DFT results

Crystal  System  Theory  Remark  Infrared intensity I$_{⊥}$ (per cell, field perpendicular to the surface plane) [km/mol]
dimerized Si(100) slab (2×1 reconstruction, one terminal H per dimer atom)  band of the antisymmetric C-H stretch of CH3 bonded to N (one mode per cell) at the reacting site after the step Si-H* + Hf(NEtMe)4 → Si-NEtMe* + HfH(NEtMe)3, computational cell 1.2 nm² in area  r2SCAN+rVV10  not checked against measurements; this method's intensities are noisy on Si and Ge, and weak ones by twofold or more; the product may have lower forms  4.7
(101) surface of α-cristobalite SiO$_{2}$ with 4.9 Q³ silanols/nm²  band of the wag of SiH2 bonded to two O (mixed with the Si-O stretch of OH bonded to Si; one mode per cell) at the reacting site after the step O-SiH2I* + H2O → O-SiH2(OH)* + HI (earlier: SiH2I2 binds at O-H and loses I as HI), computational cell 1.6 nm² in area  rev-vdW-DF2  not checked against measurements; the product may have lower forms  1.7